* Sr2ScCuO6 (strontium scandium copper oxide) [No. 225]: MS-PBEl enthalpy of formation -2.03 eV/atom
* Cs6KNaS4 (cesium potassium sodium sulfide) [No. 121]: HSE enthalpy of formation -1.03 eV/atom
* BaPdAg2 intermetallic [No. 166]: GGA-PBEsol enthalpy of formation -0.21 eV/atom
* ScHfP2 (scandium hafnium phosphide) [No. 166]: optB86b-vdW (remark: doubtful: it includes the strain energy of another functional's geometry) enthalpy of formation -1.47 eV/atom
* TiGeO4 [No. 14]: r²SCAN enthalpy of formation -2.57 eV/atom
* Ru4Bi7Pb intermetallic [No. 8]: HSE enthalpy of formation 0.01 eV/atom
* LaPdGa2Si [Imm2]: r2SCAN+SOC enthalpy of formation -0.78 eV/atom
* K2PdTe2 [Cmc21]: r2SCAN+SOC enthalpy of formation -0.93 eV/atom
* MoPtNi2 [I-4m2]: SevenNet-0 (machine-learned potential) (remark: doubtful: it relaxed to a cell whose proportions differ from the given one's by over 8%) enthalpy of formation -0.28 eV/atom
* Sc5CuSe8 (scandium copper selenide) [No. 216]: HSE enthalpy of formation -1.75 eV/atom
* MnFe3Ni2 [C2/m]: r²SCAN (remark: doubtful: it includes the strain energy of another functional's geometry) enthalpy of formation 0.11 eV/atom
* La2Lu4IrTe2 (lanthanum lutetium iridium telluride) [No. 38]: HSE enthalpy of formation -0.84 eV/atom
* SrIr2In2 intermetallic [No. 139]: GGA-PBEsol enthalpy of formation -0.28 eV/atom
* NbPd7 intermetallic [No. 139]: PET-MAD-S 1.6 (machine-learned potential) enthalpy of formation -0.31 eV/atom
* CaNi2O5 (calcium nickel oxide) [No. 59]: N12 (remark: doubtful: it includes the strain energy of another functional's geometry) enthalpy of formation -1.10 eV/atom
* Hf6Ta2Si2GeC [No. 5]: optB86b-vdW (remark: doubtful: it includes the strain energy of another functional's geometry) enthalpy of formation -0.49 eV/atom
* Sc2AgAuSn2S8 [No. 44]: HSE enthalpy of formation -0.98 eV/atom
* Ca2Pt2GaSn3 intermetallic [No. 8]: HSE (remark: doubtful: it includes the strain energy of another functional's geometry) enthalpy of formation -0.82 eV/atom
* InGa5Al2N2P6 [No. 8]: PET-OMAD-S (machine-learned potential) enthalpy of formation -0.27 eV/atom
* Sc2Pd2Ge3 (scandium palladium germanide) [No. 63]: GGA-PBEsol enthalpy of formation -0.80 eV/atom
* Ag4Cu3 intermetallic [No. 12]: HSE (remark: doubtful: it includes the strain energy of another functional's geometry) enthalpy of formation 0.06 eV/atom
* K2MnH6 (potassium manganese hydride) [No. 225]: GGA-PBEsol enthalpy of formation -0.11 eV/atom
* BeSiAs2 [No. 31]: r²SCAN enthalpy of formation -0.23 eV/atom
* Sc5SiSe3S [Cm]: HSE enthalpy of formation -1.68 eV/atom